Computed values

the reaction Si2H6* → 2 SiH3* on Ru(10-15) precovered with 2.4 Me-amd per nm² (1.69 nm² cell, Me-amd: N,N'-dimethylacetamidinate) was studied in optB88-vdW//rev-vdW-DF2 (remark: the same calculation in rev-vdW-DF2 missed its lab check on clean surfaces' barriers; the barrier may be far too high, as the path may not begin at the reactant's lowest pose; any barrier to entering the layer is left out; only an estimate, as no saddle converged), where its energy of the transition state relative to the gas-phase reactant equals -2.94 eV.
an Al vacancy near the heterointerface of Al0.25Ga0.75N grown pseudomorphically on GaN(0001) (1.6 Å into Al0.25Ga0.75N off interface 1, where GaN presents its Ga face (0001) to Al0.25Ga0.75N, 4×N coordination) was studied in TASK (remark: one site in one model; a metastable level in HSE06; a broken-symmetry spin state; the same calculation in HSE06 missed its lab check), where its transition level above valence band of GaN (+1/0) equals 0.06 eV.
Within DD-RSH-CAM, the cobalt interstitial (Co_i) in hexagonal MoTe2 (remark: a lower state may be missing; this method missed its lab check) is found to have a highest stable charge of 1 e and a lowest stable charge of -1 e.
Within HSE06, the calcium–lithium complex (Ca_Ga–Li_Ga) in monoclinic Ga2O3 (charge -2, spin 1/2, on the Ga site with 4 O at a mean 1.84 Å and the Ga site with 6 O at a mean 2.00 Å, about C1 symmetry, nucleus: O with 1 Ga at 1.93 Å, 1 Li at 1.95 Å and 1 Ca at 2.28 Å, with the most spin) is found to have an isotropic ¹⁷O hyperfine coupling a of -41.3 MHz, an axial ¹⁷O hyperfine coupling b (A∥ = a + 2b) of -131 MHz, a quadrupole coupling eQVzz/h of ¹⁷O of -15.7 MHz, a field-gradient asymmetry η of 0.39, a net spin on the atom (in its Voronoi cell) of 0.901 electrons and a net s spin on the atom (in its PAW sphere) of 0.012 electrons.
the reaction CH3C(CH3)NCHCH2* → CH3C(CH3)NCHCH* + H* on Al-terminated Ni2Al3(10-11) was studied in harmonic transition-state theory on rev-vdW-DF2 (remark: this method missed its lab check on barriers), where its log10 of the forward rate constant in s⁻¹ (200 °C) equals 1.3, its log10 of the forward rate constant in s⁻¹ (300 °C) equals 3.4, its log10 of the forward rate constant in s⁻¹ (400 °C) equals 4.9, its log10 of the backward rate constant in s⁻¹ (300 °C, per site at unit coverages) equals 4.3 and its log10 of the reaction probability per collision from the gas (300 °C) equals 0.0.
Within RPBE//rev-vdW-DF2, the elementary step AlH(CH2CHCH2)* + * → AlH* + CH2CHCH2* on Al-terminated NiAl(100) (remark: this method puts whole depositions too far uphill) is found to have a reaction energy (each species adsorbed separately) of -0.94 eV.
Within DD-PBE0 on HSE06 geometries, the hafnium–magnesium complex (Hf_Al–Mg_Al) in θ-Al2O3 (charge -1, spin 1/2, on the Al site with 6 O at a mean 1.93 Å and the Al site with 6 O at a mean 1.93 Å, about C1 symmetry, nucleus: Hf with 6 O at 2.05 to 2.26 Å, part of the defect and with the most spin) is found to have a net spin on the atom (in its Voronoi cell) of 0.426 electrons.
The etch reaction MgF2(s) + en(g) → MgF2(en)(g) (en = ethylenediamine) of MgF2 bulk (space group P42/mnm) was studied in r²SCAN+rVV10, where its overall reaction energy per atom removed equals 2.22 eV.
Within PBEsol on HSE06 geometries, Ge on Zr's site next to Mg on Zr's site in monoclinic ZrO2 (space group P21/c) (charge -1, spin 1/2, about C1 symmetry, nucleus: Zr with 7 O at 2.01 to 2.33 Å, 2.16 Å from the atom with the most spin) (remark: this charge is never the stable one; the isotropic part is numerically unsure by about 3 MHz; the isotropic part lacks core polarization) is found to have an isotropic ⁹¹Zr hyperfine coupling a of 9.65 MHz.
Within r2SCAN, an O atom (bonded to 3 Ga; 2.46 Å from the defect) at an O vacancy holding two H (charge 0; as two H on metals; the missing O was bonded to 1 In and 2 Ga; nearest metals In at 1.9 Å, Ga at 2.0 Å, Ga at 2.5 Å, Ga at 3.2 Å and Ga at 3.6 Å) in amorphous In-Ga-Zn oxide (In:Ga:Zn = 2:3:1) (remark: not checked against measurements; a learned potential made the glass; includes a lasting rearrangement of the glass; with the core hole its sign may differ) is found to have an initial-state O 1s binding-energy shift (relative to its element's mean in the defect-free film) of 0.73 eV and an initial-state O 1s binding-energy shift (relative to the same atom without the defect) of 0.19 eV.
Vacancy-mediated migration of manganese in cubic W (space group Pm-3n) (replacing tungsten, with a tungsten-site vacancy as its partner) was studied in RPBE on r²SCAN geometries, where its magnetic moment of Mn (at the transition state) equals 1.55 μB.
polar orthorhombic (Pca21) ZrO2 with Sc on 12.5% of the cation sites and Mo on 6.25% of the cation sites (0 GPa, Zr26Sc4Mo2O64 quasirandom supercell, single configuration) was studied in r2SCAN (remark: not checked against measurements; uncertain, as one strain is very soft), where its Hill bulk modulus equals 160 GPa and its Hill shear modulus equals 91 GPa.
Within HSE06, an As vacancy near the heterointerface of In0.5Al0.5As grown pseudomorphically on In0.5Ga0.5As(001) (depth in In0.5Ga0.5As = 9.5 Å relative to interface 2, first-shell neighbours 2×Ga, 2×In) (remark: one site in one model; one charge is only metastable; this method missed its lab check; includes rebonding) is found to have a vertical level above valence band of In0.5Ga0.5As (charge +2 to +1) of 0.11 eV, a relaxation energy after the vertical transition (charge +2 to +1) of 0.68 eV and a mass-weighted displacement ΔQ between the charge states (+2/+1) of 8.0 amu^½ Å.
Within rev-vdW-DF2, Rh(CH2CHCH2)(CO)2* on H-precovered Rh(211), 11.2 H nm⁻² (in-plane cell area 1.07 nm²) is found to have a shortest bond from adsorbate Rh to surface Rh of 2.69 Å, a shortest bond from adsorbate C to surface Rh of 1.99 Å, a shortest bond from adsorbate H to surface Rh of 1.99 Å, a longest Rh-C bond length within the adsorbate of 2.27 Å, a longest C-C bond length within the adsorbate of 1.46 Å and a C-O bond length within the adsorbate of 1.18 Å.
Within HSE06 ΔSCF on r²SCAN geometries, the boron–germanium complex (B_C–Ge_C) in cubic diamond (C) (charge +1, atom: C with 1 B at 1.53 Å and 3 C at 1.53 to 1.60 Å, 1.5 Å from the defect) (remark: such values missed their lab check; one k-point can split like atoms by about 0.3 eV) is found to have a core-level C 1s binding-energy shift (relative to the perfect crystal) of 0.41 eV.
An O atom (neighbours Zn at 1.96 Å (which has 4 O), In at 2.11 Å (5 O), In at 2.20 Å (4 O), In at 2.27 Å (6 O); 2.42 Å from the defect) at an O vacancy with one H 2.6 Å away (charge 0; as H on metal; the missing O was bonded to 3 In; the metals nearest to the vacant site are In at 2.0 Å, In at 2.1 Å, In at 2.3 Å, Zn at 3.3 Å and Zn at 3.3 Å) in amorphous indium zinc oxide with an atomic In:Zn ratio of 5:1 was studied in HSE06 on r²SCAN geometries (remark: not checked against measurements; a learned potential made the glass; it may ionize in a larger cell; this form is never the stable one in HSE06), where its isotropic ¹⁷O hyperfine coupling equals -106 MHz, its principal ¹⁷O hyperfine value (smallest in size) equals -91.0 MHz, its principal ¹⁷O hyperfine value (middle in size) equals -92.0 MHz and its principal ¹⁷O hyperfine value (largest in size) equals -134 MHz.